Calculated properties

Compound & Case & Functional & Remark & Result \\
\hline
initially bare Si(111), with adatoms and rest atoms (2×2), after adsorbing 7.8 Br per nm² & reaction HBr(g) → Br(surface) + 1/2 H2(g), 1.53 nm² cell & RPBE//r2SCAN+rVV10 & r2SCAN+rVV10 missed its lab check on metals; a rebuilt layer, which a real surface needn't reach & avg. reaction energy, zero to current coverage -1.28 eV \\
SiH2I2(ads) → SiH2I(ads) + I(ads) on Si-terminated Mo3Si(110) at an I precoverage of 5.9 nm⁻² & 1.35 nm² cell & harmonic transition-state theory on r2SCAN+rVV10//rev-vdW-DF2 & the same calculation in rev-vdW-DF2 missed its lab check on clean surfaces' barriers; any barrier to entering the layer is left out; only an estimate, as no saddle converged & log10(reaction probability per collision from the gas) at 300 °C, site blocking by the layer ignored -18.1 \\